DFT results

When gaseous InClBr (name: bromochloroindium) is calculated with binary-encounter-Bethe (BEB) theory on Hartree-Fock orbitals with an ωB97M-V threshold (remark: not checked against measurements), the maximum of the total ionization cross section σ_ion(E) for electron collisions is 10.9 Å² and the electron kinetic energy at the ionisation cross-section peak (E_peak) is 67 eV. When a C atom (bonded to 4 Si at 1.74 to 1.85 Å; 2.2 Å from the defect's centre; 1.8 Å into the 4H-SiC from the interface at the Si face (0001) of 4H-SiC) at a C dangling bond (backed by three Si, a C adatom over a second-layer C) (charge 0; spin moment 1 μB; 0.4 Å into the amorphous SiO2 from the interface at the Si face (0001) of 4H-SiC) in a stack of nitrided SiO2 on the 4H-SiC{0001} faces is calculated with DFT-HSE06 (remark: one small model of the interface), the ground-state intrinsic atomic orbital (IAO) charge on the carbon atom is -1.08 e.